Simulation summary

Calculations on the reaction N-H* + HfCp(NMe2)3 → N-Hf(C5H5)(NMe2)2* + HNMe2 (HfCp(NMe2)3 = (cyclopentadienyl)tris(dimethylamido)hafnium) on (101) surface of α-cristobalite SiO₂ at a coverage of 4.9 NH₂ nm⁻² (1.63 nm² periodic slab model) with optB88-vdW//r²SCAN+rVV10 (remark: not checked against measurements; the slab has a lower form; the surface is metastable, as it has a lower form) yield a reaction energy to the adsorbed products, relative to the separated reactants of -0.99 eV, a ΔE_r for non-interacting reactants going to non-interacting products of -0.73 eV, a net reaction energy with reactants and products at infinite separation and the surface annealed of -0.86 eV and a byproduct desorption energy, E_des of 0.26 eV.

With r²SCAN+rVV10, we obtain for the reaction Hf(NMe2)4 → HfC8H24N4(H)* (in which the surface's O-H bond parts, with what it took from the surface in brackets; Hf(NMe2)4 = tetrakis(dimethylamido)hafnium) on aminated monoclinic HfO₂(001) surface with 3.8 NH₂ and 3.8 OH groups per nm² (all in bridging sites) (1.06 nm² periodic slab model) (remark: this method missed its lab check on barriers; crowded by its periodic images; the slab has a lower form) a barrier height measured from the adsorbed state of 0.28 eV and an E_TS relative to the separated reactants of -1.27 eV.

Calculations on bis(ethylcyclopentadienyl)ruthenium adsorbed on a full inhibitor layer of (diethylamino)trimethylsilane (bound by SiMe3(NEt2) → SiC7H18N* + ½ H2; 1.9 per nm²), less one molecule per cell, on bare ruthenium(0001) (1.57 nm² periodic slab model) with transition-state theory on r²SCAN+rVV10 (remark: not checked against measurements; the inhibitors move aside, over an unknown barrier; with estimated vibrations) yield an Arrhenius activation energy E_a,des for desorption of the intact molecule, T = 250 °C of 2.63 eV, a lg(A/s⁻¹) for desorption of the undissociated molecule, T = 250 °C of 18.5, a lg(k_des/s⁻¹), molecular desorption, T = 150 °C of -12.8, a lg(k_des/s⁻¹), molecular desorption, T = 250 °C of -6.8 and a lg(k_des/s⁻¹), molecular desorption, T = 350 °C of -2.8.

With r²SCAN+rVV10, we obtain for the reaction CoCp(CO)2 → Co(C5H5)(CO)* + CO* (CoCp(CO)2 = dicarbonyl(cyclopentadienyl)cobalt) at a full inhibitor layer of (dimethylamino)trimethylsilane (bound by SiMe3(NMe2) → SiC5H14N* + ½ H2; 2.0 per nm²), less one molecule per cell, on bare Co(0001) (1.47 nm² cell) an atoms-in-molecules (AIM) charge of the reacting C atom at the transition state of 0.47 e.

Calculations on the reaction ZrCp(NMe2)3 → Zr(NMe2)3* + C5H5* (ZrCp(NMe2)3 = (cyclopentadienyl)tris(dimethylamido)zirconium) on bare TiN(100) (1.16 nm² cell) with RPBE//r²SCAN+rVV10 (remark: not checked against measurements) yield a reaction energy to the adsorbed products, relative to the separated reactants of 1.37 eV.

Calculations on dichlorobis(cyclopentadienyl)hafnium adsorbed on a full inhibitor layer of aniline (bound by aniline → C6H6N* + ½ H2; 2.7 per nm²), less one molecule per cell, on bare tungsten(110) (1.48 nm² periodic slab, gas held at 10 Pa) with transition-state theory on r²SCAN+rVV10 (remark: not checked against measurements; with estimated vibrations) yield a log10 of the fractional coverage of physisorbed or chemisorbed intact molecules in equilibrium with the gas at 250 °C, not counting reactions of -0.2.

Calculations on the reaction Ru(EtCp)2 → Ru(EtCp)* + EtCp* (Ru(EtCp)2 = bis(ethylcyclopentadienyl)ruthenium) on bare Cu(100) (1.01 nm² cell) with optB88-vdW//r²SCAN+rVV10 (remark: r2SCAN+rVV10 missed its lab check on barriers; crowded by its periodic images) yield a barrier height measured from the adsorbed state of 1.94 eV.

Calculations on the reaction N-H* + Ru(EtCp)2 → N-Ru(EtCp)* + EtCpH (Ru(EtCp)2 = bis(ethylcyclopentadienyl)ruthenium) on a-Si₃N₄ (F: 4.3 nm⁻², NH: 4.3 nm⁻²) (1.16 nm² periodic slab model) with rev-vdW-DF2//r²SCAN+rVV10 (remark: r2SCAN+rVV10 missed its lab check on barriers; crowded by its periodic images; its edge-sharing tetrahedra may be unusually reactive; one patch of a glass that a learned potential made; the slab has a lower form) yield a barrier height measured from the adsorbed state of 2.46 eV.

With transition-state theory on optB88-vdW//r²SCAN+rVV10, we obtain for the reaction CH3O3S* + H2 → MeSO3H + H* at a full inhibitor layer of methanesulfonic acid (bound by MeSO3H → CH3SO3* + ½ H2; 5.9 per nm²) on bare Mo(110) (1.54 nm² cell, gas at 10 Pa) (remark: r2SCAN+rVV10 missed its lab check on layers' densities and losses; a higher saddle may lie on the way; an unconfirmed saddle; with estimated vibrations) an Arrhenius activation energy E_a with the adsorbed state as initial state, T = 250 °C of 1.08 eV, a log10 of the forward rate constant from the adsorbed state (s⁻¹) at 250 °C of 4.0, a log10(k_−1/s⁻¹) for the reverse step at 250 °C of 8.1 and a log10 of the reactive sticking coefficient at 250 °C of -13.2.

Calculations on the reaction Ru(cymene)* + H2 → Ru(H2)* + cymene on amorphous MoO3 with 4.1 OH per nm² (a model of molybdenum's native oxide), carrying the product of Ru(cymene)(chd) → Ru(cymene)* + chd (1.46 nm² periodic slab model) with r²SCAN+rVV10 (remark: not checked against measurements; a lower path may exist; from a constrained structure, not a true saddle; includes a rearrangement of the surface; one patch of a glass that a learned potential made; the precursor's own reaction is doubtful) yield a barrier height measured from the adsorbed state of 1.10 eV.

With rev-vdW-DF2//r²SCAN+rVV10, we obtain for the reaction O-H* + HfCp(NMe2)3 → O-Hf(NMe2)3* + CpH (HfCp(NMe2)3 = (cyclopentadienyl)tris(dimethylamido)hafnium) on 4H-SiC(0001) slab with every top-layer silicon atom terminated by one OH group (0.98 nm² periodic slab model) (remark: not checked against measurements; on the hexagonally stacked one of this polytype's two terraces; other bonds change too; the gaseous product is hardly bound there) a reaction energy to the adsorbed products, relative to the separated reactants of -0.37 eV.

With transition-state theory on ωB97M-V//r²SCAN+rVV10, we obtain for the reaction Ru(tmm)(CO)3 → Ru(tmm)(CO)2* + CO (Ru(tmm)(CO)3 = tricarbonyl(trimethylenemethane)ruthenium) at a full inhibitor layer of aniline (bound by aniline → C6H6N* + H*; 2.7 per nm²), less one molecule per cell, on bare noncrystalline Al₂O₃ (1.11 nm² periodic slab, gas held at 10 Pa) (remark: not checked against measurements; an unconfirmed saddle; one patch of a glass that a learned potential made; with estimated vibrations) a log₁₀ of the net reaction rate per surface site (s⁻¹) at 150 °C, side reactions ignored of -10.0, a log₁₀ of the net reaction rate per surface site (s⁻¹) at 250 °C, side reactions ignored of -8.0 and a log₁₀ of the net reaction rate per surface site (s⁻¹) at 350 °C, side reactions ignored of -6.6.